First-principles data

orthorhombic tridymite (silicon(IV) oxide) (space group C222<sub>1</sub>, no. 20), +2% uniaxial deformation along [100], cell otherwise fixed by MS-B86bl -> strain energy E<sub>s</sub> 1.178 meV atom⁻¹, axial stress under uniaxial loading (tensile positive) 1.497 GPa
MoRu2 (space group C2/m), +3% uniaxial strain along [100], other dimensions held by WC -> N(E) within ~0.2 eV of E<sub>F</sub> 0.863 states/eV per atom
CsPo (space group F-43m) by r2SCAN -> atomic volume 88.5 Å³/atom
In<sub>8</sub>Ge<sub>3</sub> (space group C2/m, no. 12) by PET-OMAD-S (machine-learned potential) (remark: doubtful: it relaxed to a cell whose proportions differ from the given one's by over 8%) -> isotropic shear modulus μ (Hill approximation) 7.34 GPa, Hill-averaged Young's modulus 20.84 GPa, ν<sub>VRH</sub> 0.419, longitudinal acoustic velocity (polycrystalline average) 2.688 km/s, S-wave velocity of the polycrystalline material 1.005 km/s, θ<sub>D</sub>^el 118.4 K
Ca<sub>3</sub>Ga (space group P4/mmm, no. 123) by LDA -> c<sub>13</sub> 21.65 GPa, c<sub>33</sub> 37.39 GPa, c<sub>44</sub> 21.28 GPa, ν<sub>VRH</sub> 0.236, longitudinal acoustic velocity (polycrystalline average) 4.467 km/s, S-wave velocity of the polycrystalline material 2.624 km/s
Hg<sub>3</sub>Zn<sub>3</sub>Se<sub>4</sub>Te<sub>2</sub> (space group P3m1, no. 156), -4.5% uniaxial deformation along [0001], cell otherwise fixed by HSEsol -> calculated VBM–CBM gap 0.58 eV
Ag<sub>3</sub>Cu<sub>3</sub>Sn<sub>2</sub> (space group R3m, no. 160), under 1.5 GPa by r2SCAN -> volume strain ε<sub>V</sub> -1.399 %
Pb2Hf7O16 (space group R-3) by HSE06 -> calculated VBM–CBM gap 4.52 eV
C<sub>38</sub>H<sub>40</sub>Cl<sub>6</sub>N<sub>6</sub>O<sub>2</sub>S<sub>2</sub> (space group P-1, no. 2) by rVV10 -> lowest optical phonon frequency at Γ (imaginary shown as negative) 34.00 1/cm
Cd<sub>4</sub>ZnO<sub>5</sub> (space group R3m, no. 160), under 2 GPa by HSE06 -> optical reflectivity at a wavelength of 589 nm 15.68 %, refractive index n (λ = 589 nm) 2.116, k (589 nm) 0.573, refractive index n (λ = 193 nm) 1.856, k (193 nm) 0.520
SrMgSn2Se4 (space group Cmmm), +3% biaxial strain in the (100) plane by r2SCAN -> optical reflectivity at a wavelength of 589 nm 47.64 %, refractive index n (λ = 193 nm) 1.473, k (193 nm) 1.732
Heusler Ni<sub>2</sub>CuSn by PBEsol+DMFT -> maximum long-time d-shell magnetic moment in the paramagnetic phase 0.056 μ_B, largest instantaneous d-electron local moment 0.932 μ_B, ratio of the quasiparticle effective mass to the band mass 1.271